| Compound | Symmetry | System | Theory | Remark | Result |
|---|---|---|---|---|---|
| TiV3O8 | P1 | Fe substituting for V (site 1 of 3), 1 in 9 | DFT (PBEsol) | doubtful: it relaxed to a cell whose proportions differ from the given one's by over 8% | substitution energy E_sub 3.4 eV |
| Co3Pt3Ni2 | Immm | - | PET-OMat-S (machine-learned potential) | - | average volume per atom 13 Å3/atom |
| orthorhombic SnFeAg2S4 | Fmm2 | bismuth substitutional on tin (Bi(Sn)), 1 of 4 replaced | DFT (r2SCAN) | doubtful: it includes the strain energy of another functional's geometry | substitution energy E_sub 0.9 eV |
| tetragonal Zn2AuMn (100) | I-4m2 | d_slab = 6.0 Å | DFT (r2SCAN) | - | vacuum work function 4.3 eV |
| orthorhombic distrontium silicide (110) | Pnma | d_slab = 6.4 Å | DFT (PBEsol) | - | vacuum work function 2.5 eV |
| monoclinic NaSO2 (001) | P2/c | d_slab = 8.6 Å | DFT-LDA | doubtful: it includes the strain energy of another functional's geometry | γ_surf 0.6 J/m² |
| monoclinic C3Sn3Si2 | Cm | - | mBEEF | doubtful: it includes the strain energy of another functional's geometry | ΔH_f 0.6 eV/atom |
| Co3Ni5Cu2 | P3m1 | - | hybrid DFT (HSE06) | doubtful: the cell isn't fully relaxed | electronic DOS in a window of about ±0.4 eV centered on the Fermi energy 0.401 states/eV per atom; spin polarisation near the Fermi level -44.48 %; highest spin magnetic moment among all atomic sites 2.140 μ_B |